Calculated properties

When interstitial H near the interface of SiO2 on the polar faces of Al0.25Ga0.75N (2.6 Å into the Al0.25Ga0.75N from interface 2, the N face, (000-1), of Al0.25Ga0.75N against SiO2, bonded to 1 N at charge +1, bonded to 3 Al at charge -1) is calculated with HSE06 (remark: one site in one model; shallow levels aren't counted; its depth differs with its charge), the most stable defect charge state with the Fermi energy at the valence-band maximum of Al₀.₂₅Ga₀.₇₅N is 1 e and the most stable defect charge when the Fermi energy is at the bottom of the Al₀.₂₅Ga₀.₇₅N conduction band is -1 e. We ran r²SCAN molecular dynamics on one impact of a neutral 25 eV Ne atom on Cl-passivated 2×1 Si(100) surface with each dimer atom capped by a single Cl (incident along the normal, aimed at a point 0.1 Å from the highest Si atom, on a line that passes 0.75 Å from Cl 1.9 Å above the top and 0.10 Å from Si at the top, slab at 0 K, depths below the host's highest atom, negative above it) (remark: one trajectory, not a mean) and found that its nearest-neighbor distance of the projectile at t = 27.2 fs is 2.17 Å, its nearest-neighbor distance of the projectile at t = 36.2 fs is 1.65 Å, its nearest-neighbor distance of the projectile at t = 65 fs is 2.97 Å, its nearest-neighbor distance of the projectile at t = 94.9 fs is 2.09 Å, its nearest-neighbor distance of the projectile at t = 118.9 fs is 2.82 Å and its nearest-neighbor distance of the projectile at t = 160.9 fs is 3.45 Å. We ran r²SCAN-D4/SMD//B3LYP-D4 on the reaction of TiF₃–OTi(OH)₃ (model compound for TiO₂) with HF and the H₃O⁺ ion that cleaves the Ti–O linkage in water (3 further explicit waters, etchant at 1 mol/L, its parts already together, a path on which the metal first binds the new group) (remark: this method missed its lab check; includes the metal's uptake of water; the metal may hold too few waters; forms with a further bridge, which can be much lower, were left out) and found that its relative Gibbs energy of the pre-reactive complex (25 °C, separated reactants as zero) is -56.8 kJ/mol, its Gibbs free energy of the intermediate (bond intact, new non-water ligand on the metal) relative to the separated reactants at 25 °C is -79.3 kJ/mol and its free energy of the product complex with respect to the isolated reactants at 25 °C is -64.9 kJ/mol. When In-site K in ordered In₀.₂₅Al₀.₇₅As [#215] (an ordered alloy) is calculated with r²SCAN with HSE06 band edges, the highest thermodynamically stable charge state is 1 e and the minimum stable charge state is -2 e. When neutral hydrolysis in water of the Si–C linkage in Si(OH)₃–CH₂F (cluster model of a low-k film as made or after plasma exposure) (3 further explicit waters, in pure water, associative path) is calculated with LC-ωPBE-D3(BJ)/SMD//B3LYP-D4 (remark: this method missed its lab check; in ωB97M-V/SMD it lies below a neighboring minimum, so is no barrier from that side), the Gibbs energy change at 25 °C on going from the separated reactants to transition state 1 (Si-O formation accompanied by 2 H transfers) is 82.1 kJ/mol. We ran r2SCAN on a P vacancy near the Al₂O₃/In-terminated InP(001) interface (1.9 Å into the InP from interface 2, the lower cation-terminated (001) face of InP against Al2O3, at a site bonded to 4 In, Fermi level at the VBM of InP, against black P) (remark: one site in one model; includes a wider rearrangement of the stack; not checked against measurements) and found that its E_form(q = 0) is 1.77 eV. We ran r²SCAN ΔSCF on r²SCAN+rVV10 geometries on a surface O atom (bonded to Sn, and to Ti of the adsorbate; level with the adsorbate-free surface's top heavy atom) beside the adsorbed product of the step O-H* + TiCl4 → O-TiCl3* + HCl on hydroxylated rutile SnO₂(110) (OH_t 4.7 nm⁻², OH_br 4.7 nm⁻²) (coverage 0.78 per nm²) (remark: its lab check passed, but had no case like this; the product may have lower forms) and found that its O 1s core-level binding energy (CLBE, from the surface's pre-adsorption vacuum level, aligned to one measured peak) is 535.66 eV, its binding energy offset of the oxygen 1s photoemission peak from the substrate's own peak is -0.34 eV, its initial-state contribution to the substrate-referenced oxygen 1s binding-energy shift is -0.36 eV and its O 1s XPS shift due to final-state effects, measured from the substrate's own peak is 0.02 eV. When antipolar o-ZrO₂ (Pbca) with uncompensated V_O on 1.56% of O sites (clamped to the polar phase's (111) plane at 0% biaxial strain, in its own lowest orientation, Zr32O63 cell) is calculated with PBEsol (remark: not checked against measurements), the shortest lattice parameter of the pseudocubic cell is 5.033 Å, the pseudocubic lattice parameter bpc, with apc ≤ bpc ≤ cpc is 5.062 Å and the longest edge of the pseudocubic cell is 5.251 Å. We ran HISS on Li on Zn's site next to Sn on Ga's site in InGaZnO4 [P2/m] (with its cations ordered, net spin 1 μB at charge +1 and 0 μB at charge 0) (remark: from an extrapolated curve; such barriers missed their lab check, and real ones can be far lower) and found that its Marcus barrier for electron capture in charge state +1 is 0.74 eV, its classical activation energy for hole capture at charge 0, from the CC diagram is 0.06 eV and its hole capture barrier from Marcus theory (initial charge state 0) is 0.07 eV. When the reaction Ru(hfac)2(CO)2(g) + 18 H2O(g) → Ru(s) + 12 CO2(g) + 13 H2(g) + 12 HF(g) (hfac: hexafluoroacetylacetonate) is calculated with optB88-vdW//rev-vdW-DF2 (remark: this method missed its lab check, putting depositions too far uphill), the electronic reaction energy ΔEr is 0.28 eV, the ΔrG at 200 °C, pi = 1 bar for every gas is -13.59 eV, the ΔrG at 300 °C, pi = 1 bar for every gas is -15.88 eV and the ΔrG at 400 °C, pi = 1 bar for every gas is -18.22 eV. We ran r²SCAN-D4//ωB97X-D3(BJ) on GeH₂(CH₂CH₃)₂ + Zn(C₂H₅)₂ → GeH(CH₂CH₃)₃ + ZnH(C₂H₅) (gas-phase ligand exchange) (remark: not checked against measurements) and found that its enthalpy of reaction at 298 K is -12.2 kJ/mol. We ran G0W0@ωB97X-D3(BJ)//ωB97X-D3(BJ) on gaseous AlH2(SMe) (name: dihydrido(methanethiolato)aluminium) (remark: not checked against measurements) and found that its ionization energy of occupied level 8, counted from the highest, degenerate levels grouped is 20.4 eV and its ionization energy of occupied level 9, counted from the highest, degenerate levels grouped is 24.2 eV.